Calculated properties

formula; symmetry; method; noncollinear stabilization energy relative to the most stable collinear configuration [meV per magnetic atom]; frozen-geometry noncollinear (NCL) energy gain [meV per magnetic atom]; noncoplanar stabilization energy relative to the most stable coplanar or collinear spin configuration [meV per magnetic atom]; energy gain of the lowest magnetic state found (collinear or noncollinear) over the trial's own order [meV per magnetic atom]; net moment per magnetic atom from an unconstrained noncollinear calculation [Bohr magnetons]; μ₀M (noncollinearity allowed) [T]
Fe9O10; P-1; r2SCAN+U; 0.0; 1.4; 0.0; 5.1; 0.00; 0.00